Computed values

crystal & case & functional & remark & shortest interatomic distance from Tl [Å] \\
\hline
interstitial Tl in organosilicate glass (SiCOH) with a CH3/Si ratio of 2/3 & charge 0, mean over cells' lowest sites & r2SCAN & this method missed its lab check; the glass is a bond-switching model & 2.94 \\